When Mn2 Si1 (Immm) is calculated with r²SCAN+SOC, the orbital moment per Mn atom for M ∥ [1 0.01 0.55] is 0.016 μB and the orbital magnetic moment of manganese with spins along [0 1 0] is 0.010 μB. When Fe2 Ni1 Ta1 (P4/mmm) is calculated with r²SCAN+SOC, the mL(Ta) with spins along the c direction is -0.027 μB, the mL(Fe) with spins along the c direction is 0.050 μB and the mL(Ni) with spins along the c direction is 0.026 μB. We ran r²SCAN+SOC on Cr1 O4 Sb1 (Cmmm) and found that its mL(Cr) with spins along the c direction is -0.027 μB and its orbital moment per Cr atom for M ∥ [0.91 1 0] is -0.026 μB. When Fe1 Mo2 W1 (Cmm2) is calculated with r²SCAN+SOC, the orbital magnetic moment of tungsten with spins along the b axis is 0.027 μB and the mL(Fe) with spins along the c direction is 0.074 μB. When NiPt6Cu (C2/m) is calculated with r²SCAN+SOC, the orbital moment per Ni atom for M ∥ [−0.70 0 1] is 0.022 μB, the orbital moment per Cu atom for M ∥ [−0.70 0 1] is -0.005 μB and the orbital magnetic moment of nickel with spins along the b axis is 0.006 μB. We ran r²SCAN+SOC on Zr2Fe3Ni4 (C2/m) and found that its orbital magnetic moment of zirconium with spins along [104] is -0.010 μB, its orbital magnetic moment of nickel with spins along [104] is 0.029 μB and its orbital magnetic moment of zirconium with spins along the b axis is -0.016 μB. We ran r²SCAN+SOC on ZnVSi2O6 (C2/c) and found that its orbital moment per V atom for M ∥ [1 0 0.65] is -0.026 μB. We ran r²SCAN+SOC on Mn1 Pt6 Ti1 (P4/mmm) and found that its mL(Ti) with spins along the c direction is -0.007 μB, its mL(Mn) with spins along the c direction is 0.025 μB, its Ti orbital moment for magnetization along the a axis is 0.000 μB and its Mn orbital moment for magnetization along the a axis is 0.026 μB. When Co1 Pt3 V2 (Cmmm) is calculated with r²SCAN+SOC, the orbital magnetic moment of cobalt with spins along the b axis is 0.077 μB. When Ga2 Rh4 Sc1 V1 (P4/mmm) is calculated with r²SCAN+SOC, the V orbital moment for magnetization along the a axis is -0.021 μB and the Rh orbital moment for magnetization along the a axis is -0.004 μB. When Ni1 Pt9 Rh2 (P4/mmm) is calculated with r²SCAN+SOC, the mL(Ni) with spins along the c direction is 0.020 μB, the mL(Rh) with spins along the c direction is 0.041 μB, the Ni orbital moment for magnetization along the a axis is -0.007 μB and the Rh orbital moment for magnetization along the a axis is 0.039 μB. When Fe1 Rh2 Sn1 (Fm3̄m) is calculated with r²SCAN+SOC, the orbital magnetic moment of rhodium with spins along [1 1 1̄] is 0.033 μB, the orbital magnetic moment of iron with spins along [1 1 1̄] is 0.057 μB, the orbital magnetic moment of rhodium with spins along [1 1̄ 0] is 0.025 μB and the orbital magnetic moment of iron with spins along [1 1̄ 0] is 0.048 μB. When Co6 Fe1 (R3̄m) is calculated with r²SCAN+SOC, the mL(Fe) with spins along the c direction is 0.052 μB and the Fe orbital moment for magnetization along the a axis is 0.050 μB. When Cr1 Sb2 Zr6 (P6̄2m) is calculated with r²SCAN+SOC, the mL(Cr) with spins along the c direction is -0.027 μB. When LaMnNi4 (Cmmm) is calculated with r²SCAN+SOC, the La orbital moment for magnetization along the a axis is -0.008 μB, the Mn orbital moment for magnetization along the a axis is 0.018 μB, the mL(La) with spins along the c direction is -0.008 μB and the mL(Mn) with spins along the c direction is 0.012 μB. When B1 Co2 Ga2 Y1 (P4/mmm) is calculated with r²SCAN+SOC, the mL(Y) with spins along the c direction is 0.002 μB and the Y orbital moment for magnetization along the a axis is 0.006 μB. We ran r²SCAN+SOC on Ni5Rh2 (C2/c) and found that its orbital magnetic moment of rhodium with spins along the b axis is 0.067 μB and its orbital magnetic moment of rhodium with spins along [403] is 0.067 μB. We ran r²SCAN+SOC on ZrMoO4 (I41/amd) and found that its mL(Mo) with spins along the c direction is -0.067 μB, its mL(O) with spins along the c direction is 0.002 μB, its Mo orbital moment for magnetization along the a axis is -0.063 μB and its O orbital moment for magnetization along the a axis is 0.002 μB. We ran r²SCAN+SOC on Cd1 Cl6 Cs2 Mn1 (Fm3̄m) and found that its mL(Mn) with spins along the c direction is 0.004 μB and its Mn orbital moment for magnetization along the a axis is 0.004 μB. We ran r²SCAN+SOC on FeNi4Ga (C2/m) and found that its orbital magnetic moment of iron with spins along the b axis is 0.043 μB and its orbital moment per Fe atom for M ∥ [1 0 0.04] is 0.056 μB. When Ir2 Mn1 W1 (I4/mmm) is calculated with r²SCAN+SOC, the mL(W) with spins along the c direction is -0.049 μB and the W orbital moment for magnetization along the a axis is -0.021 μB. We ran r²SCAN+SOC on La1 Mn1 O1 Sb1 (P4/nmm) and found that its mL(Mn) with spins along the c direction is 0.033 μB and its Mn orbital moment for magnetization along the a axis is 0.028 μB. When Co1 Cu2 Pt9 (P4/mmm) is calculated with r²SCAN+SOC, the mL(Co) with spins along the c direction is 0.039 μB and the Co orbital moment for magnetization along the a axis is 0.045 μB. When LaMnInSe3 (Cmcm) is calculated with r²SCAN+SOC, the orbital moment per Mn atom for M ∥ [0.08 1 0] is 0.020 μB and the orbital moment per Mn atom for M ∥ [1 −0.01 0] is 0.018 μB. We ran r²SCAN+SOC on Cu1 Ni4 Rh4 (I4/mmm) and found that its mL(Rh) with spins along the c direction is 0.066 μB, its mL(Cu) with spins along the c direction is 0.006 μB, its Rh orbital moment for magnetization along the a axis is 0.062 μB and its Cu orbital moment for magnetization along the a axis is 0.001 μB. We ran r²SCAN+SOC on Mn1 S4 Ta1 (P2/m) and found that its orbital moment per Ta atom for M ∥ [0.53 0 1] is -0.018 μB and its orbital moment per Ta atom for M ∥ [1 0 −0.57] is -0.022 μB. We ran r²SCAN+SOC on Fe3 Ge1 Mn2 (I4₁/amd) and found that its mL(Mn) with spins along the c direction is 0.015 μB, its Mn orbital moment for magnetization along the a axis is 0.014 μB and its Ge orbital moment for magnetization along the a axis is 0.000 μB. We ran r²SCAN+SOC on Fe1 Ge1 Rh4 Zn2 (P4/mmm) and found that its mL(Fe) with spins along the c direction is 0.061 μB, its mL(Rh) with spins along the c direction is 0.012 μB, its Fe orbital moment for magnetization along the a axis is 0.056 μB and its Rh orbital moment for magnetization along the a axis is 0.013 μB. When As1 Fe1 Hf1 (P4/nmm) is calculated with r²SCAN+SOC, the mL(Hf) with spins along the c direction is -0.012 μB, the Hf orbital moment for magnetization along the a axis is -0.009 μB and the As orbital moment for magnetization along the a axis is -0.001 μB. When FeCoIr6 (P4/mmm) is calculated with r²SCAN+SOC, the mL(Fe) with spins along the c direction is 0.067 μB, the mL(Co) with spins along the c direction is 0.048 μB, the Fe orbital moment for magnetization along the a axis is 0.096 μB and the Co orbital moment for magnetization along the a axis is 0.064 μB. We ran r²SCAN+SOC on Ac2 Li1 O6 Ru1 (C2/m) and found that its orbital moment per Ru atom for M ∥ [0.14 1 0.59] is -0.006 μB and its orbital moment per Ru atom for M ∥ [1 −0.28 0.99] is -0.003 μB. We ran r²SCAN+SOC on FeNi3Pt (P-1) and found that its orbital moment per Fe atom for M ∥ [1 0.18 −0.33] is 0.062 μB, its orbital moment per Pt atom for M ∥ [1 0.18 −0.33] is 0.099 μB, its orbital moment per Fe atom for M ∥ [−0.14 1 0.29] is 0.058 μB and its orbital moment per Pt atom for M ∥ [−0.14 1 0.29] is 0.100 μB.